formula & symmetry & theory & remark & result \\
\hline
Zn7InN2 & P4/mmm & DFT (r2SCAN) & doubtful & density of states within about 0.2 eV of the Fermi level 0.283 states/eV per atom \\
Sc3Cu & Pm-3m & LAK & doubtful: the average over energy may be far from the value at the Fermi level itself, and can even change the other way & density of states within about 0.2 eV of the Fermi level 1.256 states/eV per atom \\
InYSe2 & Cccm & hybrid DFT (HSE06) & - & density of states within about 0.2 eV of the Fermi level 0.224 states/eV per atom \\
manganese silicide & Pm-3m & DFT (PBEsol) & - & density of states within about 0.2 eV of the Fermi level 0.969 states/eV per atom; mean Fermi velocity 3.949 10⁵ m/s; shear modulus (Hill average) 116.6 GPa; Young's modulus (Hill average) 302.6 GPa; elastic constant C11 374.1 GPa; elastic constant C12 187.5 GPa \\